Simulation summary

According to PBE+D3(BJ), V2PAsS6 (Cm) has a formation energy of -0.57 eV per atom.